First-principles data

With PBEsol ΔSCF on r²SCAN+rVV10 geometries, we obtain for an O atom (in C5H14InO; bonded to H, C and In; accepting an H bond from O, donating an H bond to O) of reacted InMe2(OiPr) (turned into C5H14InO (with H from the slab, on O)) on α-cristobalite SiO2(101) with 4.9 single silanols per nm² (coverage 0.61 per nm²) (remark: its lab check passed, but had no case like this; other products may be lower) an O 1s core-level binding energy (CLBE, from the surface's pre-adsorption vacuum level, aligned to one measured peak) of 538.91 eV and an O 1s BE shift from the substrate signal of 0.97 eV.